DFT results

Q: What does r2SCAN give for SnTe3 (space group P4/mmm)?
A: The calculated bandgap energy is 0.00 eV.

Task: estimate the r2SCAN result for S substituting for Se in MgCu2SnSe4 (space group P-42m) (1 in 16) (remark: doubtful: the average over energy may be far from the value at the Fermi level itself, and can even change the other way).
Answer: DOS within ~0.4 eV of EF 0.205 states/eV per atom

Q: What does rev-vdW-DF2 give for the (101) surface of MgTaN2 (space group I41/amd) (7.7 Å film) (remark: doubtful)?
A: The electron work function is 2.91 eV.

Q: What does HSEsol give for a Ta substitutional on Hf (site 1 of 2) in Hf2InTe4 (space group P2/m, #10) (1 in 8)?
A: The DOS within ~0.4 eV of EF is 0.286 states/eV per atom.

Q: What does r2SCAN give for the (100) facet of SrMg2PtGe (space group I4mm, #107) (8.8 Å film)?
A: The average nearest-neighbor distance is 2.687 Å, the geometric slab thickness excluding atomic radii is 6.674 Å and the shortest interatomic distance d_min is 2.409 Å.

Task: estimate the HSE12 result for a neutral La-on-Ca antisite in Ca2LaAlN (space group P4/mmm) (30-atom cell).
Answer: DOS within ~0.4 eV of EF 0.508 states/eV per atom

Task: estimate the LDA result for PbCd2HgSe4 (space group I-42m) (remark: doubtful: it includes the strain energy of another functional's geometry).
Answer: ΔEf -0.33 eV/atom

Task: estimate the MS-B86bl result for a Pd substitutional on Ca in cubic monocalcium silicate perovskite (space group Pm-3m, #221) (25% Pd).
Answer: cell spin magnetic moment 2 Bohr magnetons and highest spin moment of any atom 1.300 Bohr magnetons

Q: What does r2SCAN give for WCo4 (space group I4/m, #87)?
A: The calculated bandgap energy is 0.00 eV.

Q: What does HSE06 give for a neutral N-site vacancy (site 1 of 3) in Ga4Al2N5P (space group R3, #146) (24-atom cell)?
A: The calculated largest Eg near the Fermi energy is 1.238 eV, the calculated E_gap (HOMO-LUMO) is 0.974 eV, the cell spin magnetic moment is 1 Bohr magnetons and the highest spin moment of any atom is 0.070 Bohr magnetons.

Q: What does HSE06 give for an As substitutional on N (site 5 of 6) in barium diazide (BaN6) (space group P21/m, #11) (1 in 48)?
A: The a is 5.476 Å, the length of lattice vector b is 4.392 Å, the c is 9.856 Å and the volume change per atom is 1.439 %.

Task: estimate the r2SCAN+D3(BJ) result for neutral antisite S on the Ti sublattice (site 2 of 2) in ordered Zr0.2Ti0.8S2 (space group P-3m1, #164) (45-atom cell, from the pure elements).
Answer: E_form 5.82 eV

Task: estimate the PBEsol result for NbWTi2C4 (space group C2/m, #12).
Answer: volume per atom 10.2 Å^3/atom

Task: estimate the PBEsol result for a neutral Co-site vacancy (next to 12 Co) in MnCo7 (space group Fm-3m, #225) (32-atom cell, Co-rich).
Answer: E_form 2.09 eV

Q: What does HSE06 give for a Co substitutional on Rh in AcRhH6 (space group R-3m, #166) (1 in 4)?
A: The calculated largest Eg near the Fermi energy is 3.129 eV and the calculated E_gap (HOMO-LUMO) is 3.129 eV.

Task: estimate the PBEsol result for Mg4HgSeTe4 (space group I-4).
Answer: K0 39 GPa

Task: estimate the PBEsol result for TiIrRhAl (space group Imm2).
Answer: K0 234 GPa

Task: estimate the HSEsol result for the (001) facet of ordered Mg0.5Zn0.5O (space group I41/amd, #141) (6.4 Å film).
Answer: ionization potential (IP) 5.51 eV

Q: What does r2SCAN-L give for neutral antisite Al on the Mg sublattice in MgNi2Al (space group Fm-3m, #225) (32-atom cell)?
A: The DOS within ~0.4 eV of EF is 0.552 states/eV per atom.

Task: estimate the HSE06 result for the (100) facet of NaBaAgSnSe4 (space group I-4, #82) (3.7 Å film).
Answer: calculated minimum direct band gap 2.818 eV

Q: What does PBEsol give for a neutral Ga-site vacancy (site 3 of 4) in ordered GaP0.5Sb0.5 (space group P1, #1) (32-atom cell, from the pure elements)?
A: The E_form is 2.01 eV.

Task: estimate the PET-OMAD-S (machine-learned potential) result for a neutral Si-site vacancy (next to 1 Ge, 4 Mo, 4 Si and 1 W) in ordered W0.5Mo0.5Ge0.5Si1.5 (space group P4/mmm, #123) (48-atom cell, from the pure elements).
Answer: E_form 2.30 eV

Q: What does MS2 give for ordered Si2.5Ge0.5C2 (space group Imm2, #44)?
A: The calculated bandgap energy is 0.00 eV.

Q: What does MS0 give for a Br substitutional on O in La2C2N4O (space group C2/c, #15) (1 in 6) (remark: doubtful: it includes the strain energy of another functional's geometry)?
A: The energy of substitution is 5.70 eV.

Q: What does MS1 give for F substituting for N in Co3N (space group P6322) (1 in 6)?
A: The DOS within ~0.4 eV of EF is 0.580 states/eV per atom, the degree of spin polarisation around EF is -23.84 %, the cell spin magnetic moment is 22.76 Bohr magnetons and the highest spin moment of any atom is 1.765 Bohr magnetons.

Q: What does r2SCAN+rVV10 give for the neutral Li interstitial in potassium metatantalate (KTaO3) (space group C2/m, #12) (30-atom cell)?
A: The cell spin magnetic moment is 1 Bohr magnetons.

Task: estimate the vdW-DF3-opt1 result for a Hg substitutional on Zn in Sr3Cu2Zn2Sb4 (space group P-3m1, #164) (1 in 6) (remark: doubtful: it includes the strain energy of another functional's geometry).
Answer: energy of substitution 0.38 eV

Q: What does PBEsol give for Ca3Au2AgIn3 (space group P-62m, #189) (remark: without LO-TO splitting)?
A: The highest Γ-point phonon frequency is 184 cm^-1.

Task: estimate the PET-OMat-S (machine-learned potential) result for the (001) surface of VRh (space group P2/m) (6.5 Å film).
Answer: surface energy per unit area 2.21 J m-2

Task: estimate the r2SCAN result for the (11-20) surface of Ca2BiSb (space group R3m) (4.9 Å film).
Answer: calculated bandgap energy 0.43 eV

Q: What does PBEsol give for a neutral Ag-site vacancy (11-fold site) in La4Au2Ag3 (space group P-3m1, #164) (36-atom cell, from the pure elements)?
A: The E_form is 0.75 eV.

Q: What does LDA give for ScCuZnAl (space group F-43m)?
A: The DOS within ~0.4 eV of EF is 0.301 states/eV per atom.